Calculated properties

Compound & Space group & Case & Method & Result & experiment \\
\hline
monoclinic ordered ZnS0.4Se0.2Te0.4 & Cm & - & HSE06 & lattice constant a 13.55 Å; cell parameter along the b axis 4.084 Å; c 9.976 Å; D_calc 5.029 g/cm3; mean NN distance 2.427 Å; β (conventional cell) 119.8 degrees & - \\
tetragonal Ta8Al & I4/mmm & -0.5% biaxial strain in the (001) plane & r2SCAN & lattice constant a 9.631 Å; c 3.449 Å; D_calc 15.31 g/cm3; mean NN distance 2.834 Å; shortest center-to-vertex distance in the Al coordination polyhedron 2.832 Å; maximum distance from Al to its first-shell neighbors 2.832 Å & - \\
monoclinic Li2Sn2Se3 & C2/m & - & HSE06 & lattice constant a 13.66 Å; cell parameter along the b axis 4.287 Å; c 6.728 Å; D_calc 4.655 g/cm3; mean NN distance 2.576 Å; β (conventional cell) 117.9 degrees & - \\
tetragonal Cu2Co2PtNi & P4/mmm & - & r2SCAN & lattice constant a 2.600 Å; c 10.58 Å; D_calc 11.58 g/cm3; mean NN distance 2.510 Å; shortest center-to-vertex distance in the Co coordination polyhedron 2.531 Å; maximum distance from Co to its first-shell neighbors 2.648 Å & - \\
rhombohedral barium hafnium sulfide & R-3c & - & HSE06 & lattice constant a 7.088 Å; c 16.98 Å; D_calc 5.555 g/cm3; mean NN distance 2.645 Å & - \\
wurtzite BeS & P63mc & at 8 GPa & r2SCAN & lattice constant a 3.353 Å; c 5.537 Å; D_calc 2.530 g/cm3; mean NN distance 2.059 Å; shortest center-to-vertex distance in the S coordination polyhedron 2.059 Å; maximum distance from S to its first-shell neighbors 2.067 Å & BeS (ZnS type, F-43m) at ambient pressure: density = 2.36 g/cm³ \\
Cs2RbRhCl6 & Fm-3m & - & r2SCAN & lattice constant a 10.84 Å; D_calc 3.480 g/cm3; mean NN distance 2.722 Å; shortest center-to-vertex distance in the Rb coordination polyhedron 3.068 Å; maximum distance from Rb to its first-shell neighbors 3.068 Å & - \\
TaNO & I41md & +0.75% biaxial strain in the (001) plane & r2SCAN & lattice constant a 3.937 Å; c 10.17 Å; D_calc 8.888 g/cm3; mean NN distance 1.950 Å; shortest center-to-vertex distance in the N coordination polyhedron 1.935 Å; maximum distance from N to its first-shell neighbors 2.060 Å & - \\